## α-quartz SiO2 (space group P3221), interstitial Si, net spin 0 μB at charge +4 and 1 μB at charge +3, in a metastable form at charge +3
DD-r²SCAN results
remark: one charge is never the lowest (negative U); an unsure charge correction; the carrier changes its orbital on the way; one vibration describes it poorly; from an extrapolated curve; such barriers missed their lab check, and real ones can be far lower
non-radiative electron-capture barrier by Marcus theory, starting from charge state +4: 0.27 eV
Marcus barrier for hole capture in charge state +3: 0.06 eV

## 4H-carborundum, Mo interstitial, spin-polarized, total moment 2 μB at charge state +2 and 1 μB at charge state +1
DFT (r2SCAN) results
remark: the spin is unsure; such barriers missed their lab check, and real ones can be far lower
Marcus barrier for hole capture in charge state +1: 0.06 eV

## monoclinic HfO2 (space group P21/c), W on Hf's site, net spin 2 μB at charge -2 and 1 μB at charge -3, in a metastable form at charge -3
DD-r²SCAN results
remark: one charge is never the lowest (negative U); the same atoms are lower as another defect; from an extrapolated curve; such barriers missed their lab check, and real ones can be far lower
non-radiative electron-capture barrier by Marcus theory, starting from charge state -2: 0.14 eV

## beta-trisilicon tetranitride, Nb on the Si site, spin-polarized, total moment 1 μB at charge state 0 and 2 μB at charge state -1
hybrid DFT (HSE06) results
remark: such barriers missed their lab check, and real ones can be far lower
non-radiative electron-capture barrier by Marcus theory, starting from charge state 0: 0.33 eV

## Si (elemental silicon), substitutional Rh dopant, spin-polarized, total moment 0 μB at charge state +1 and 1 μB at charge state 0
DFT (r2SCAN) results
remark: the carrier changes its orbital on the way; such barriers missed their lab check, and real ones can be far lower
Marcus barrier for hole capture in charge state 0: 0.21 eV

## zinc-blende Si0.5Ge0.5, Sb–H defect pair (Sb_Si–H_i), atomically ordered alloy, net magnetization 0 μB/cell (q = +2), 1 μB/cell (q = +1), metastable structure at q = +1
hybrid DFT (HSE06) results
remark: one charge is never the lowest (negative U); the pair isn't bound at some charges; such barriers missed their lab check, and real ones can be far lower
non-radiative electron-capture barrier by Marcus theory, starting from charge state +2: 0.74 eV
classical hole-capture energy barrier from the crossing of the configuration-coordinate curves, initial charge +1: 1.14 eV
Marcus barrier for hole capture in charge state +1: 0.86 eV

## wurtzite GaN (space group P63mc), As on N's site next to a vacancy of Ga, net spin 1 μB at charge 0 and 0 μB at charge -1
hybrid DFT (HSE06) results
remark: the same atoms are lower as another defect; it has rearranged away from the named sites; other motions may carry the capture; the carrier changes its orbital on the way; one vibration describes it poorly; one charge is never the lowest (negative U); such barriers missed their lab check, and real ones can be far lower
Marcus barrier for hole capture in charge state -1: 0.54 eV

## corundum (aluminum(III) oxide), P on the Al site, spin-polarized, total moment 0 μB at charge state 0 and 1 μB at charge state -1
DD-r²SCAN results
remark: other motions may carry the capture; from an extrapolated curve; such barriers missed their lab check, and real ones can be far lower
Marcus barrier for hole capture in charge state -1: 1.00 eV